## hexagonal GaN, Fe-As pair (FeGa–AsN), charge +1, spin 2, about C3v symmetry, nucleus: Ga with 3 N at 1.92 to 1.93 Å and 1 As at 2.32 Å, 3.83 Å from the atom with the most spin, mean of 3 alike
DD-PBE0 on HSE06 geometries results
remark: may be spin-contaminated
⁶⁹Ga quadrupolar coupling constant CQ: 21.8 MHz
spin-up minus spin-down electron count in the atom's Voronoi cell: 0.008 electrons

## monoclinic HfO2, P interstitial defect (P_{i}), net charge +3 e
HSE06 results
smallest eigenvalue of the on-site force-constant matrix of P: 37.6 eV/Å²
middle eigenvalue of the on-site force-constant matrix of P: 44.6 eV/Å²
on-site force constant of P along the stiffest direction: 51.3 eV/Å²

## zinc-blende GaAs in F-43m, vacancy-Be pair (VAs–BeGa), charge -1, spin 1/2, about Cs symmetry, nucleus: Ga with 3 As at 2.51 to 2.64 Å and 1 Ga at 2.85 Å, 3.55 Å from the atom with the most spin, mean of 2 alike
HSE06 results
remark: this charge is never the stable one; the isotropic part lacks core polarization
principal value of A(⁶⁹Ga) closest to zero: 212 MHz
gallium-69 hyperfine parameter along the principal axis of second-strongest coupling: 220 MHz
largest-magnitude principal value of the ⁶⁹Ga hyperfine tensor: 242 MHz

## the reaction AlH(Me-amd)* → Al(Me-amd)* + H* on Al/Ru-terminated RuAl(110), Me-amd: N,N'-dimethylacetamidinate
rev-vdW-DF2 results
TS Al···H distance (bond cleavage): 2.54 Å
magnitude of the imaginary vibrational wavenumber at the saddle point, slab kept rigid: 424 cm^-1
Bader charge on the adsorbate in the transition state (net): 0.92 e
ZPE(TS) − ZPE(reactant state): -0.05 eV